Within optPBE-vdW, WMo8 (space group I4/mmm, no. 139) is found to have a mean density of states in a window of roughly ±0.2 eV centred on EF of 0.630 states/eV per atom.

Ca3HfZr2N6 (space group C2/m) was studied in vdW-DF3-opt2 (remark: doubtful: it includes the strain energy of another functional's geometry), where its formation energy equals -1.80 eV atom⁻¹.

An arsenic atom occupying a gallium lattice site in D019 Fe3Ga (1/6 substitution) was studied in DFT-HSE06, where its mean density of states in a window of roughly ±0.4 eV centred on EF equals 0.356 states/eV per atom, its spin polarisation near the Fermi level equals -37.39 %, its net spin magnetisation per cell equals 52.91 Bohr magnetons and its maximum local spin moment equals 3.109 Bohr magnetons.

Within DFT (LDA), YNi4Zn8 (space group C2/m, no. 12) is found to have a mean density of states in a window of roughly ±0.4 eV centred on EF of 0.523 states/eV per atom.

Within optB88-vdW, an antimony atom occupying a tin lattice site in Au2Cu2Sn (space group P4/mbm, no. 127) (1/6 substitution) is found to have a mean density of states in a window of roughly ±0.4 eV centred on EF of 0.277 states/eV per atom.

Within DFT-r2SCAN, the (11-20) surface of PdSn (space group P63/mmc) (8.1 Å film) (remark: doubtful) is found to have a mean density of states in a window of roughly ±0.2 eV centred on EF of 0.516 states/eV per atom.

MoRu3Ge4 (space group R3, no. 146) was studied in SCAN, where its mean density of states in a window of roughly ±0.4 eV centred on EF equals 0.602 states/eV per atom.

Within BLYP, Tl substituting for In (next to 12 In) in In7Al (space group Fm-3m) (1 in 28) (remark: doubtful) is found to have a mean density of states in a window of roughly ±0.4 eV centred on EF of 0.583 states/eV per atom.

A phosphorus atom occupying an oxygen lattice site (next to 2 Ca and 3 In) in CaIn2O4 (space group Cmcm, no. 63) (1/16 substitution) was studied in DFT-r2SCAN, where its net spin magnetisation per cell equals 1 Bohr magnetons and its maximum local spin moment equals 0.404 Bohr magnetons.

A vanadium atom occupying a silicon lattice site in Cu2HgSiS4 (space group Pmn21, no. 31) (1/4 substitution) was studied in DFT-r2SCAN, where its energy of substitution equals -0.48 eV.

Within DFT-HSE06, the (110) surface of VFeGa (space group I4mm) (18.1 Å film) is found to have a mean density of states in a window of roughly ±0.2 eV centred on EF of 0.470 states/eV per atom.

the (1 1 0) Pt2Pd surface (space group I4/mmm, no. 139) (thickness t = 7.8 Å) was studied in DFT-HSE06, where its mean density of states in a window of roughly ±0.2 eV centred on EF equals 0.921 states/eV per atom.